Calculated properties

We ran PBEsol on HSE06 geometries on the Ba-Ta pair (Ba_{Hf}–Ta_{Hf}) in m-hafnium dioxide (charge -2, spin 1/2, about C1 symmetry, nucleus: Ta with 7 O at 1.94 to 2.35 Å, part of the defect and with the most spin) and found that its net unpaired spin inside the atomic Voronoi polyhedron is 0.538 electrons.
We ran PBEsol on HSE06 geometries on a Mg substitutional on Si adjacent to a vanadium substitutional on Si in 4H-carborundum (4H polytype, charge 0, spin 1/2, on the hexagonal site of Si and the quasi-cubic site of Si, about C1 symmetry, nucleus: Si with 4 C at 1.86 to 1.89 Å, 1.86 Å from the atom with the most spin) and found that its net unpaired spin inside the atomic Voronoi polyhedron is 0.007 electrons.